Calculations on the (001) surface of YFeRh4Ga2 (P4/mmm) (ending in half a plane of YGa over 2 Rh) with r2SCAN yield an isotropic surface stress f (tensile positive) of 1.7 N/m. With r2SCAN, we obtain for a gold(100) slab (No. 225) (Au termination above Au) an isotropic surface stress f (tensile positive) of 2.4 N/m.